Simulation summary

Q: What does GLLB-SC give for Sn2HfS6 in P-3m1, trigonal?
A: The electron effective mass is 0.53 electron masses.

Task: estimate the r2SCAN+D3(BJ) result for Ga4Al2P3As3 in P3m1, trigonal (+1% uniaxial strain along [11-20], other dimensions held).
Answer: electron effective mass 0.15 electron masses

Q: What does LDA give for MgZn2SeTe2 in Cm?
A: The electron effective mass is 0.11 electron masses.

Q: What does BLYP give for beta-germanium nitride in P6_3/m, hexagonal (+2% biaxial strain in the (0001) plane)?
A: The electron effective mass is 0.19 electron masses.